| crystal | system | functional | remark | trap charge state in equilibrium with E<sub>F</sub> at E<sub>v</sub> of 4H-SiC [e] | stable charge q for a Fermi energy at the 4H-SiC conduction-band edge [e] |
|---|---|---|---|---|---|
| H interstitial near the nitrided SiO<sub>2</sub>/4H-SiC interface on the polar faces | 4.9 Å into the 4H-SiC from interface 1, the Si face, (0001), of 4H-SiC against nitrided SiO2, bonded to 1 C + 1 Si at charge +1, bonded to 4 Si at charge -1 | TASK | one site in one model; shallow levels aren't counted; its depth differs with its charge | 1 | -1 |
| O vacancy near the (0001)-oriented 4H-SiC/Al<sub>2</sub>O<sub>3</sub> interface | 4.3 Å into amorphous Al<sub>2</sub>O<sub>3</sub> from interface 2 (C face, (000-1), of 4H-SiC), site bonded to 3 Al | HSE06 hybrid DFT | one site in one model; shallow levels aren't counted; a lower structure may be missing | 2 | 0.00 |